{"compound": "LaNiTeO6", "space_group": "C2", "method": "r2SCAN+U", "magnitude of e²qQ/h at the Ni site [MHz]": 25.4, "highest Ni NQR frequency [MHz]": 12.7, "EFG V_zz (Te) [×10²¹ V/m²]": 4.70, "tellurium electric field gradient (EFG) asymmetry parameter": 0.30}
{"compound": "HoCuW2O8 (holmium copper tungsten oxide)", "space_group": "P2/c", "method": "r2SCAN", "shear modulus μ [GPa]": 35.1, "E-modulus [GPa]": 94.5, "Poisson ratio (ν)": 0.34, "mass per unit volume [g/cc]": 8.31, "bulk modulus of elasticity [GPa]": 81.4, "universal anisotropy factor A_U": 3.8}
{"compound": "Hf4MnSb2 (hafnium manganese antimonide)", "space_group": "I4/mcm", "method": "r2SCAN", "stiffness matrix element C11 [GPa]": 160, "stiffness matrix element C12 [GPa]": 52.2, "stiffness matrix element C13 [GPa]": 46.3, "stiffness matrix element C33 [GPa]": 190, "stiffness matrix element C44 [GPa]": 42.4, "stiffness matrix element C66 [GPa]": 71.9}
{"compound": "lanthanum sulfide chloride (LaSCl)", "space_group": "P4/nmm", "method": "r2SCAN+rVV10 shifted to the HSE06 gap", "long-wavelength refractive index": 2.18, "ε_∞": 4.75, "real part of the complex refractive index at 589 nm": 2.27, "static electronic birefringence": 0.086, "birefringence value (Δn) at λ = 589 nm": 0.108, "Abbe value": 18}
{"compound": "NiRu3Sb12 (nickel ruthenium antimonide)", "space_group": "R-3", "method": "HSE06", "calculated VBM–CBM gap [eV]": 0.00}
{"compound": "Tm15S22 (thulium sulfide)", "space_group": "C2/m", "method": "r2SCAN", "enthalpy of formation [eV per atom]": -2.39}
{"compound": "intermetallic ZrCoNiSn", "space_group": "F-43m", "method": "r2SCAN", "reflectance (λ = 450 nm) [%]": 46, "reflectance (λ = 550 nm) [%]": 43, "reflectance (λ = 633 nm) [%]": 44, "reflectance (λ = 650 nm) [%]": 45}
{"compound": "As2STe2", "space_group": "R-3m", "method": "r2SCAN+rVV10", "⟨q_Bader⟩(As) [e]": 0.43, "⟨q_Bader⟩(Te) [e]": -0.10, "⟨q_Bader⟩(S) [e]": -0.67}
{"compound": "SrCuN (strontium copper nitride)", "space_group": "P42/mmc", "method": "HSE06", "calculated direct band gap [eV]": 0.62, "calculated E_g (with SOC) [eV]": 0.62, "calculated direct gap E_g,dir with spin-orbit coupling included [eV]": 0.62}
{"compound": "La8Si5As", "space_group": "I-4", "method": "r2SCAN", "CIE L*": 72, "a* coordinate in CIELAB color space": 0.00, "CIELAB b*": -1, "colour coordinate C* (CIELAB)": 1}
{"compound": "V2Mo", "space_group": "Fmmm", "method": "r2SCAN", "⟨q_Bader⟩(V) [e]": 0.26, "⟨q_Bader⟩(Mo) [e]": -0.51}
{"compound": "CuGe2MgO6", "space_group": "C2/c", "method": "r2SCAN", "enthalpy of formation [eV per atom]": -1.84}